r2SCAN+rVV10 predicts that monoclinic InK3Cl6 (P2_1/c, #14) has a K 3p electron count per atom (filled states) of 6.0, an occupied K 3p band center relative to the valence band maximum of -11.27 eV, an In 5s electron count per atom (filled states) of 0.8, an occupied In 5s band center relative to the valence band maximum of -5.77 eV, an In 5p electron count per atom (filled states) of 1.4 and a Cl 3p electron count per atom (filled states) of 5.6.